gaseous MoBr3, name: molybdenum tribromide by ωB97X-D3(BJ) -> Hirshfeld charge on Mo 0.47 e, Hirshfeld (stockholder) charge of each Br atom -0.15 e, Hirshfeld spin density on Mo 2.71, Hirshfeld spin population on each Br atom 0.10
acid dissociation [Cr(HO<sub>2</sub>)<sub>2</sub>(H<sub>2</sub>O)<sub>4</sub>]⁺ ⇌ [Cr(HO<sub>2</sub>)<sub>2</sub>(OH)(H<sub>2</sub>O)<sub>3</sub>] + H⁺ in water, ligand, in any protonation state: peroxide by r2SCAN-D4/SMD//B3LYP-D4 with no outer waters and a literature proton hydration energy (remark: the same calculation in ωB97M-V/SMD missed its lab check; the method's mean absolute error on like measurements is 4.0 log units) -> pKa (25 °C) 4.4
t-phase ZrO<sub>2</sub> (space group P42/nmc) with 6.25 cation% Al and 6.25 cation% V, stress-free, Zr<sub>28</sub>Al<sub>2</sub>V<sub>2</sub>O<sub>64</sub> SQS supercell, one configuration by DFT-PBEsol (remark: not checked against measurements; the tetragonal cell is distorted, and is tetragonal only on average) -> average high-frequency dielectric constant ε<sub>∞</sub> 5.51
K–Br pair (neutral atoms, isolated), lowest-energy state found, with respect to the isolated atoms by scalar-relativistic LDA (remark: not checked against measurements) -> two-body interaction energy at 1.8 Å separation 4.054 eV, two-body interaction energy at 2 Å separation -0.423 eV, two-body interaction energy at 2.2 Å separation -2.738 eV, two-body interaction energy at 2.4 Å separation -3.828 eV
F-covered amorphous HfO<sub>2</sub> (6.7 F atoms/nm²), ligand transfer F* + AlH(CH3)2 → H* + AlF(CH3)2, which hands H to a top Hf atom (originally bonded to 5 F and 1 O), periodic surface cell, 1.19 nm² in area by r2SCAN+rVV10 (remark: not checked against measurements; one patch of a glass that a learned potential made; the surface is metastable, as it has a lower form) -> reactant adsorption energy before reaction (negative means binding) -2.01 eV, net reaction energy including product desorption, relative to the separated reactants 0.25 eV, energy of reaction from the isolated reactants to the adsorbed products, without desorption -1.49 eV, energy of the desorbed gaseous product relative to its adsorbed state 1.74 eV
gallium aluminum nitride GaAl<sub>7</sub>N<sub>8</sub> in Cm, no. 8, Ru in an interstitial position (Ru<sub>i</sub>), alloy with ordered site occupancies by r2SCAN with HSE06 band edges (remark: a lower state may be missing; an unsure finite-size correction; a charge may not be stable) -> E<sub>ZPL</sub> (hole capture, initial charge +1) 3.42 eV, reorganization energy for hole capture by the q = +1 defect 1.18 eV, average vibrational quantum for hole capture by a center of charge +1 74 meV, lower-bound estimate of the Huang–Rhys parameter S for hole trapping in charge state +1 15.9, ΔE<sub>b</sub> (classical, nonradiative hole capture, q = +1) 1.07 eV, emission FWHM at 300 K for hole capture in charge state +1 0.74 eV
RuHOF<sub>3</sub> adsorbed on the Ru(0001) surface by rev-vdW-DF2 (remark: this method missed its lab check) -> formation energy taking Ru(s), HF(g), H<sub>2</sub>O(g) and H<sub>2</sub>(g) as the reference states -0.09 eV
MoOBr<sub>3</sub> adsorbed on the Mo(321) surface by r2SCAN+rVV10//rev-vdW-DF2 (remark: the same calculation in rev-vdW-DF2 missed its lab check on binding energies; some starts fell apart, so it may be short-lived) -> adsorption free energy in the harmonic approximation at 200 °C and 10 Pa -5.85 eV, adsorption free energy in the harmonic approximation at 300 °C and 10 Pa -5.55 eV, adsorption free energy in the harmonic approximation at 400 °C and 10 Pa -5.24 eV
amorphous Ga-Zn-O with Ga:Zn = 1:2, O atom (bonded to 1 Ga and 3 Zn; 3.71 Å from the defect) at an O vacancy holding two H (charge +2; as one H on metal and a hydroxyl; the missing O was bonded to 2 Ga and 1 Zn; nearest metals Ga at 1.8 Å, Ga at 1.9 Å, Zn at 2.3 Å, Zn at 2.7 Å and Zn at 3.6 Å) by LAK on r2SCAN geometries (remark: such values missed their lab check; a learned potential made the glass) -> NQCC C_Q for ¹⁷O 3.54 MHz
gaseous RhS2⁺, triplet, rearranged, cation of: rhodium disulfide by B2GP-PLYP-D3(BJ)//ωB97X-D3(BJ) (remark: the singlet is spin-contaminated, so the true gap is probably about twice this; a ground state's spin is unsure) -> electronic energy difference (singlet minus triplet) 0.08 eV
a regular Ga-O bond near the interface of amorphous SiO2 on β-Ga2O3(-201), 0.0 Å into the β-Ga2O3 from interface 1, total charge 0, reaction: Ga-O + H2 → Ga-H + H-O by HSE06 + transition-state theory with a kT/h prefactor (remark: one path at one site in one model; the bonds that change differ from those named; not checked against measurements) -> log10(k<sub>rev</sub>/s⁻¹) with zero-point energy correction at 125 °C 0.7, log10(k<sub>rev</sub>/s⁻¹) with zero-point energy correction at 400 °C 5.9
gas-phase silylation MoH2Cp2 + Si2H6 → MoH(SiH3)Cp2 + SiH4 by transition-state theory with Eckart tunneling on PBE0-D3(BJ)//ωB97X-D3(BJ) (remark: not checked against measurements; a lower saddle may exist) -> log10 k at 100 °C (high-pressure limit, k in cm³ molecule⁻¹ s⁻¹) -36.4, log10 k at 200 °C (high-pressure limit, k in cm³ molecule⁻¹ s⁻¹) -31.8, log10 k at 300 °C (high-pressure limit, k in cm³ molecule⁻¹ s⁻¹) -28.7, log10 k at 400 °C (high-pressure limit, k in cm³ molecule⁻¹ s⁻¹) -26.5